First-principles data

crystal  symmetry  system  method  average distance between the defect O atom and 3 neighboring Si atoms [Å]
Si2N2O  Cmc21  O on N's site, charge +1, C1 symmetry  PBEsol at r2SCAN's lattice  1.786